* Cs$_4$V$_2$Se$_7$ (C2/m, no. 12): r2SCAN+rVV10 field gradient Vzz (V) 3.38 ×10²¹ V/m², field gradient's asymmetry (V) 0.12, quadrupole coupling size (V) 4.25 MHz, highest NQR line (V) 0.909 MHz
* CaYGaGe (Amm2, no. 38): DFT (r2SCAN) field gradient Vzz (Ga) 5.96 ×10²¹ V/m², field gradient's asymmetry (Ga) 0.71, quadrupole coupling size (Ga) 24.7 MHz, highest NQR line (Ga) 13.3 MHz, field gradient Vzz (Ge) -5.52 ×10²¹ V/m², field gradient's asymmetry (Ge) 0.12
* SrGd2O4 (Fd-3m): DFT (r2SCAN) field gradient Vzz (Sr) 0.00 ×10²¹ V/m², field gradient Vzz (Gd) -17.0 ×10²¹ V/m², field gradient's asymmetry (Gd) 0.00, quadrupole coupling size (Gd) 521 MHz, highest NQR line (Gd) 261 MHz, field gradient Vzz (O) -1.11 ×10²¹ V/m²
* TiMoNi$_{14}$ (P4/mmm, no. 123): DFT (r2SCAN) field gradient Vzz (Ti) -0.52 ×10²¹ V/m², field gradient's asymmetry (Ti) 0.00, quadrupole coupling size (Ti) 3.12 MHz, highest NQR line (Ti) 0.668 MHz, field gradient Vzz (Mo) 1.31 ×10²¹ V/m², field gradient's asymmetry (Mo) 0.00
* AgAlSbS$_4$ (Imma, no. 74): DFT (r2SCAN) field gradient Vzz (Sb) -2.53 ×10²¹ V/m², field gradient's asymmetry (Sb) 0.83, quadrupole coupling size (Sb) 33.3 MHz, highest NQR line (Sb) 9.06 MHz
* Tl$_2$CeNp$_2$Se$_6$ (C2/m, no. 12): r2SCAN+rVV10 field gradient Vzz (Tl) -5.10 ×10²¹ V/m², field gradient's asymmetry (Tl) 0.02
* CaRu$_2$GaP (I4mm, no. 107): DFT (r2SCAN) field gradient Vzz (P) 3.52 ×10²¹ V/m², field gradient's asymmetry (P) 0.00
* Sr$_2$Ru$_2$GeN (Immm, no. 71): DFT (r2SCAN) field gradient Vzz (Sr) -5.81 ×10²¹ V/m², field gradient's asymmetry (Sr) 0.11, quadrupole coupling size (Sr) 42.8 MHz, highest NQR line (Sr) 7.13 MHz, field gradient Vzz (Ru) -14.5 ×10²¹ V/m², field gradient's asymmetry (Ru) 0.50
* U$_3$Rh$_3$Sb$_4$ (I-43d, no. 220): DFT (r2SCAN) field gradient Vzz (Rh) 1.77 ×10²¹ V/m², field gradient's asymmetry (Rh) 0.95, field gradient Vzz (Sb) -3.74 ×10²¹ V/m², field gradient's asymmetry (Sb) 0.16, quadrupole coupling size (Sb) 49.1 MHz, highest NQR line (Sb) 14.6 MHz
* Ag$_3$SeF (P2$_1$/c, no. 14): DFT (r2SCAN) field gradient Vzz (Se) 13.9 ×10²¹ V/m², field gradient's asymmetry (Se) 0.86, field gradient Vzz (F) 6.16 ×10²¹ V/m², field gradient's asymmetry (F) 0.60
* Ca2YbAsCl3 (P4/mmm): r2SCAN+rVV10 field gradient Vzz (Ca) -5.06 ×10²¹ V/m², field gradient's asymmetry (Ca) 0.00, quadrupole coupling size (Ca) 4.99 MHz, highest NQR line (Ca) 1.07 MHz, field gradient Vzz (As) -0.167 ×10²¹ V/m², field gradient's asymmetry (As) 0.00
* Li$_2$CeAs$_2$ (P-3m1, no. 164): DFT (r2SCAN) field gradient Vzz (Li) 0.00 ×10²¹ V/m², field gradient Vzz (As) 2.12 ×10²¹ V/m², field gradient's asymmetry (As) 0.00, quadrupole coupling size (As) 16.0 MHz, highest NQR line (As) 7.98 MHz
* CsBaCrCl$_6$ (P312, no. 149): r2SCAN+U+rVV10 field gradient Vzz (Cl) 11.8 ×10²¹ V/m², field gradient's asymmetry (Cl) 0.23, quadrupole coupling size (Cl) 23.4 MHz, highest NQR line (Cl) 11.8 MHz
* Sc$_6$CS$_3$ (P2$_1$/c, no. 14): DFT (r2SCAN) field gradient Vzz (C) 0.81 ×10²¹ V/m², field gradient's asymmetry (C) 0.37
* BiCrHfO$_6$ (P4$_2$nm, no. 102): r2SCAN+U field gradient Vzz (Bi) -11.3 ×10²¹ V/m², field gradient's asymmetry (Bi) 0.86, quadrupole coupling size (Bi) 115 MHz, highest NQR line (Bi) 18.0 MHz, field gradient Vzz (Cr) 1.17 ×10²¹ V/m², field gradient's asymmetry (Cr) 0.90
* YRuZn2 (P21/m): DFT (r2SCAN) field gradient Vzz (Y) 2.37 ×10²¹ V/m², field gradient's asymmetry (Y) 0.35, field gradient Vzz (Ru) 11.3 ×10²¹ V/m², field gradient's asymmetry (Ru) 0.36, quadrupole coupling size (Ru) 126 MHz, highest NQR line (Ru) 36.9 MHz
* Ba$_2$N$_2$I (C2/c, no. 15): r2SCAN+rVV10 field gradient Vzz (Ba) 4.20 ×10²¹ V/m², field gradient's asymmetry (Ba) 0.90, quadrupole coupling size (Ba) 24.0 MHz, highest NQR line (Ba) 13.5 MHz, field gradient Vzz (N) -4.74 ×10²¹ V/m², field gradient's asymmetry (N) 0.52
* K$_5$SnSb$_3$ (P2$_1$/c, no. 14): r2SCAN+rVV10 field gradient Vzz (Sn) -5.65 ×10²¹ V/m², field gradient's asymmetry (Sn) 0.75
* Sr$_2$InSi$_2$ (P4/mbm, no. 127): DFT (r2SCAN) field gradient Vzz (Sr) 3.16 ×10²¹ V/m², field gradient's asymmetry (Sr) 0.28, quadrupole coupling size (Sr) 23.3 MHz, highest NQR line (Sr) 3.86 MHz, field gradient Vzz (In) -9.20 ×10²¹ V/m², field gradient's asymmetry (In) 0.00
* ZrTi$_2$Zn (P4/mmm, no. 123): DFT (r2SCAN) field gradient Vzz (Zr) 5.09 ×10²¹ V/m², field gradient's asymmetry (Zr) 0.00, quadrupole coupling size (Zr) 21.7 MHz, highest NQR line (Zr) 6.50 MHz, field gradient Vzz (Ti) 0.53 ×10²¹ V/m², field gradient's asymmetry (Ti) 0.58
* Ti$_2$PdPt$_3$ (Cmmm, no. 65): DFT (r2SCAN) field gradient Vzz (Ti) 0.75 ×10²¹ V/m², field gradient's asymmetry (Ti) 0.51, quadrupole coupling size (Ti) 4.49 MHz, highest NQR line (Ti) 0.936 MHz, field gradient Vzz (Pd) -4.46 ×10²¹ V/m², field gradient's asymmetry (Pd) 0.45
* PrMg$_2$Ni$_9$ (R-3m, no. 166): DFT (r2SCAN) field gradient Vzz (Mg) 0.04 ×10²¹ V/m²
* ScZr$_2$Fe$_3$ (P4/mmm, no. 123): DFT (r2SCAN) field gradient Vzz (Sc) 0.00 ×10²¹ V/m², field gradient Vzz (Zr) 2.46 ×10²¹ V/m², field gradient's asymmetry (Zr) 0.00, quadrupole coupling size (Zr) 10.5 MHz, highest NQR line (Zr) 3.14 MHz
* La$_2$YRh$_4$As$_3$ (P-4m2, no. 115): DFT (r2SCAN) field gradient Vzz (La) 4.87 ×10²¹ V/m², field gradient's asymmetry (La) 0.05, quadrupole coupling size (La) 24.3 MHz, highest NQR line (La) 5.20 MHz, field gradient Vzz (Y) 6.75 ×10²¹ V/m², field gradient's asymmetry (Y) 0.00
* SrRh$_2$Al$_8$ (Pbam, no. 55): DFT (r2SCAN) field gradient Vzz (Sr) -4.07 ×10²¹ V/m², field gradient's asymmetry (Sr) 0.40, quadrupole coupling size (Sr) 30.0 MHz, highest NQR line (Sr) 4.94 MHz
* La$_3$AgAl$_3$Ge$_2$ (P-62m, no. 189): DFT (r2SCAN) field gradient Vzz (Al) 1.09 ×10²¹ V/m², field gradient's asymmetry (Al) 0.88, quadrupole coupling size (Al) 3.87 MHz, highest NQR line (Al) 1.04 MHz, field gradient Vzz (Ge) -14.1 ×10²¹ V/m², field gradient's asymmetry (Ge) 0.00
* CaY$_2$Sn$_9$ (P4/mmm, no. 123): DFT (r2SCAN) field gradient Vzz (Ca) 0.36 ×10²¹ V/m², field gradient's asymmetry (Ca) 0.00, quadrupole coupling size (Ca) 0.352 MHz, highest NQR line (Ca) 0.075 MHz, field gradient Vzz (Y) -0.50 ×10²¹ V/m², field gradient's asymmetry (Y) 0.00
* Sc$_2$ZrNi$_2$ (P4/mbm, no. 127): DFT (r2SCAN) field gradient Vzz (Sc) 2.44 ×10²¹ V/m², field gradient's asymmetry (Sc) 0.69, quadrupole coupling size (Sc) 13.0 MHz, highest NQR line (Sc) 2.64 MHz, field gradient Vzz (Zr) 4.45 ×10²¹ V/m², field gradient's asymmetry (Zr) 0.00
* C$_{20}$H$_6$F$_{10}$N$_2$ (P-1, no. 2): r2SCAN+rVV10 field gradient Vzz (N) -10.1 ×10²¹ V/m², field gradient's asymmetry (N) 0.27, quadrupole coupling size (N) 4.99 MHz, highest NQR line (N) 4.08 MHz
* LiGdCu$_2$P$_2$ (P-3m1, no. 164): DFT (r2SCAN) field gradient Vzz (Li) 0.03 ×10²¹ V/m², field gradient Vzz (Gd) 0.39 ×10²¹ V/m², field gradient's asymmetry (Gd) 0.00, quadrupole coupling size (Gd) 11.9 MHz, highest NQR line (Gd) 5.97 MHz, field gradient Vzz (Cu) 3.39 ×10²¹ V/m²
* Sr2InZrS5 (Cmc21): DFT (r2SCAN) field gradient Vzz (In) 14.5 ×10²¹ V/m², field gradient's asymmetry (In) 0.68, quadrupole coupling size (In) 270 MHz, highest NQR line (In) 43.3 MHz, field gradient Vzz (Zr) -6.05 ×10²¹ V/m², field gradient's asymmetry (Zr) 0.64
* Zn$_2$Co$_3$O$_8$ (P6$_3$mc, no. 186): r2SCAN+U field gradient Vzz (Co) -12.5 ×10²¹ V/m², field gradient's asymmetry (Co) 0.03, quadrupole coupling size (Co) 127 MHz, highest NQR line (Co) 27.2 MHz